Calculations on a neutral v_H center (site 2 of 2) in monoclinic CsH4AlO2F4 in C2/c (supercell of 24 atoms) with DFT-r2SCAN yield a net spin moment of the cell of 1 μB.

Calculations on a neutral v_Y center in trigonal Y3NiGa3Si2 in P31m (supercell of 27 atoms) with DFT-r2SCAN yield a mean outward shift of the defect site's first shell of neighbours of -0.048 Å and a largest shift of a host atom of 0.078 Å.